Compound; Symmetry; System; Method; Remark; Result; observed
CdCl2-type CoCl2; #166; [11-20] axis strained uniaxially by +0.8%; r2SCAN+rVV10; -; total magnetic moment per atom 1.00 Bohr magnetons per atom; -
Mg2Cd2Zn3S7; #160; -; DFT-PBE; -; electron band mass 0.19 mₑ; -
V2SSe3; #156; under biaxial strain of -1% in the (0001) plane; DFT (LDA); -; "D(E) averaged from about 0.2 eV below to about 0.2 eV above EF 0.833 states/eV per atom; electron spin polarization in an energy window around EF -8.86 %; max. atomic spin moment ms 0.496 Bohr magnetons"; -
alpha-Ga2O3; #167; -; hybrid DFT (HSE06); -; calculated band gap Eg 4.55 eV; band gap 5.1 eV (α, corundum)
Li2Pb5; #127; -; AM05; doubtful: the k-mesh, or the interpolation on it, may be too coarse; D(E) averaged from about 0.4 eV below to about 0.4 eV above EF 0.400 states/eV per atom; -
BaSrTi2O6; #225; [110] axis strained uniaxially by -1%; rigid-ion Morse (force field); -; "strain energy 0.966 meV per atom; uniaxial stress (tension positive) -2.501 GPa"; -
CdMg5Te6; #5; -; DFT-PBE; doubtful: it includes the strain energy of another functional's geometry; formation energy -0.69 eV/atom; -
Mn2CoO3; #164; -; SevenNet-0 (machine-learned potential); -; lowest zone-center optical phonon frequency (negative if imaginary) 60.89 cm^-1; -
LiOH; #129; under biaxial strain of -1% in the (001) plane; r2SCAN+D3(BJ); -; electron band mass 0.69 mₑ; -
fluorite CdF2; #225; at a pressure of 4 GPa; PBE+D3; -; electron band mass 0.38 mₑ; CdF2 (Fm-3m) at ambient pressure: electron mass 0.4 m_e
R8 Ge; #148; -; PET-MAD-S 1.6 (machine-learned potential); -; "G_VRH 42.45 GPa; aggregate Young's modulus Y (VRH) 102.7 GPa; energy per atom referenced to the P63/mmc structure 179.3 meV per atom; νH 0.210; empirical-model Hv 6.410 GPa; speed of sound (longitudinal, polycrystalline) 4.479 km s⁻¹"; Ge (Fd-3m): shear modulus 54.6 GPa, Young's modulus 128 GPa, Poisson's ratio 0.28, microindentation hardness 800 kgf/mm² (single crystal), longitudinal speed of sound 5.41 km/s
RuCoAl2; #225; -; DFT (r2SCAN); -; cell volume per atom 12.4 Å³/atom; -